Computed values

RuSi (Pm-3m, no. 221), freestanding NW (wire axis ∥ [110], D = 0.78 nm), 16 atoms per repeat, as Ru8Si8; r²SCAN (remark: not checked against measurements; magnetic here, unlike the bulk, perhaps spuriously); excess energy over the bulk crystal (0 K) 0.960 eV/atom; excess energy per nominal surface area (0 K) 2.43 J/m²
substitutional Cu on the Al site at the Σ3 (111)[1-10] symmetric tilt grain boundary of CsCl-type NiAl, one solute atom per 0.57 nm²; RPBE (remark: not checked against measurements); Rice-Wang change in the work of separation per solute atom (negative if embrittling) (solute at its most stable site on either fracture surface) -0.25 eV
decomposition of adsorbed Ir(CH2CHCH2)2(CH2CHCH) to adsorbed Ir(CH2CHCH2)2 and adsorbed CH2CHCH on the Ir(211) surface; harmonic transition-state theory on rev-vdW-DF2 (remark: this method missed its lab check on barriers); log10 of the forward rate constant in s⁻¹ (200 °C) 11.0; log10 of the forward rate constant in s⁻¹ (300 °C) 11.4; log10 of the forward rate constant in s⁻¹ (400 °C) 11.7; log10 of the backward rate constant in s⁻¹ (300 °C, per site at unit coverages) 4.7
SrTiO3 (Pm-3m, no. 221), cubic perovskite structure, in tension along [111], other stresses relaxed; r²SCAN (remark: in r2SCAN the structure is unstable, or nearly so, even before it's strained; run without spin, though a magnetic state lies lower at the highest stress); volume change (at 45% tensile strain) 30.1 %; volume change (at 47.5% tensile strain) 32.0 %; volume change (at 50% tensile strain) 33.6 %; volume change (at 52.5% tensile strain) 35.4 %; volume change (at 55% tensile strain) 37.1 %
the aqueous equilibrium [VOF3(H2O)]⁻ + F⁻ ⇌ [VOF4(H2O)]²⁻; PBE0-D3(BJ)/SMD//B3LYP-D4 with 12 explicit outer waters (remark: the same calculation in ωB97M-V/SMD missed its lab check; the method's mean absolute error on like measurements is 2.2 log units); log10 of the binding constant at 25 °C 0.1
an adlayer of NH3 on Al-terminated Al3Ti(110), 1.4 nm² cell; RPBE//rev-vdW-DF2 (remark: not checked against measurements; at best metastable in rev-vdW-DF2); mean adsorption energy per adsorbate (negative if bound) (5.7 per nm²) -0.12 eV
a-SiO2 with 4.1 OH/nm², reaction O-H* + O-Si(SiCl3)Cl2* → (O)2Si(SiCl3)Cl* + HCl (later ligand exchange; following O-H* + Si2Cl6 → O-Si(SiCl3)Cl2* + HCl; the grafted Si is bonded to one O of the surface; SiCl3 = trichlorosilyl), 1.45 nm² cell; ωB97M-V//r2SCAN+rVV10 (remark: not checked against measurements; may be largely strain; one patch of a glass that a learned potential made); reaction energy (to the separated products) 1.01 eV; reaction energy (to the adsorbed products, before desorption) 0.73 eV; desorption energy of the gaseous product 0.27 eV
clean Si(111)-2×2 with adatoms, reaction SiH2Cl2(g) → SiHCl2* + H* (dissociative adsorption; SiHCl2 goes to the Si adatom and H to the Si rest atom) at an adatom and the nearest rest atom (bare Si and bare Si), 1.54 nm² cell; rev-vdW-DF2//r2SCAN+rVV10 (remark: not checked against measurements); adsorption energy before reaction (negative if bound) -0.39 eV; reaction energy (from the separated reactants to the product) -1.71 eV
C at the Σ5 (310)[001] symmetric tilt grain boundary in bcc Nb, one solute atom per 0.86 nm²; RPBE (remark: the same calculation in r2SCAN missed its lab check; the two sides sheared, so it depends on the coverage); segregation energy from an interstitial site in bulk Nb (negative if bound) (most stable site) -1.01 eV
adsorbed SnCl4 on the NH-terminated TiN(111) surface, with NH groups occupying all of the next N positions, coverage 1.08 per nm², reacted: split into SnCl3 (unbound) and Cl (on Ti), 1 Sn-Cl bond opened; r2SCAN+rVV10 (remark: not checked against measurements; an idealized termination; other products may be lower); reactive adsorption energy from the gas (negative if exothermic) -2.28 eV
hydroxylated monoclinic HfO2(-111), with 2.3 terminal OH and 2.3 bridging OH per nm², C atom (bonded to 2 H, C and Al, and to Hf of the surface) of intact adsorbed AlEt3, coverage 0.76 per nm²; HSE06 ΔSCF on r2SCAN+rVV10 geometries (remark: not checked against measurements; a bond of the surface opens); core-level C 1s binding-energy shift (relative to C bonded to 2 H, C and Al in gaseous AlEt3) -0.68 eV
perovskite BaTiO3 with 7 Zr for Ti in 8 formula units, one quasi-random cell, stress-free, space group P1; DD-PBE0 on r2SCAN+rVV10 geometries (remark: not checked against measurements; its symmetry isn't settled); computed band gap 4.57 eV
isolated system of one neutral iridium atom and one neutral platinum atom, lowest electronic state found, relative to the separate atoms; scalar-relativistic r2SCAN (remark: not checked against measurements; lacks spin-orbit coupling, which matters here); interaction energy (1.1 Å apart) 193.7 eV; interaction energy (1.2 Å apart) 118.9 eV; interaction energy (1.3 Å apart) 72.92 eV; interaction energy (1.4 Å apart) 44.07 eV; interaction energy (1.5 Å apart) 25.68 eV; interaction energy (1.6 Å apart) 13.96 eV
CH3C(CH2)CH3 adsorbed on Cu(111); rev-vdW-DF2; zero-point energy change on adsorption 0.01 eV; net Bader charge on the adsorbate 0.03 e; work function change on adsorption (one adsorbate per 0.9 nm²) -0.84 eV; highest harmonic wavenumber of the adsorbate 3102 cm-1
an O vacancy with added N near the interface of amorphous HfO2 on amorphous InGaZn4O7, 0.2 Å into the amorphous HfO2 from interface 1; HSE06 (remark: one site in one model; the defect moves or rebonds away from this site; a lower structure may be missing; includes a wider rearrangement of the stack; not checked against measurements); passivation reaction energy (negative if exothermic) exchanging atoms with N2 molecules (Fermi level at mid-gap of amorphous InGaZn4O7) 4.22 eV; passivation reaction energy (negative if exothermic) from NH3, releasing 3/2 H2 (Fermi level at mid-gap of amorphous InGaZn4O7) 5.33 eV
the gas-phase ion-pair formation e⁻ + SiMe2(iBu) → SiMe(iBu)⁺ + CH3⁻ + e⁻; r2SCAN-D4//ωB97X-D3(BJ) (remark: not checked against measurements); thermochemical threshold energy at 0 K 10.00 eV